Computed values

According to GGA-PBEsol, Au8O3S (space group P-42m) (+1.6% biaxial strain in the (001) plane, other dimensions held) has a me* of 0.58 m₀.
At the r2SCAN+D3(BJ) level, WSeTe (space group P6̄m2) (biaxially strained by +1.5% in the (0001) plane) shows a me* of 0.42 m₀.
At the GGA-PBE level, ordered Sc₀.₈In₀.₂N (space group I4/mmm) (remark: doubtful: the gap is so narrow that the bands may be inverted) shows a me* of 0.25 m₀.
At the GGA-PBEsol level, KNiPS₄ (space group P4₂/mnm) (+3% (001) biaxial strain, out-of-plane dimension fixed) shows a me* of 1.35 m₀.
According to GGA-PBEsol, InAlO₃ (space group C2/m) has a me* of 0.25 m₀.
According to GGA-PBEsol, SnSiO4 (space group P21) (+3% biaxial strain in the (001) plane) has a me* of 0.60 m₀.
According to GGA-PBEsol, CaZnO₂ (space group R3̄m) has a me* of 0.33 m₀.
At the GGA-PBEsol level, Tl₃AsSe₂S (space group Cm) (uniaxial [001] strain of +1.6%) shows a me* of 0.33 m₀.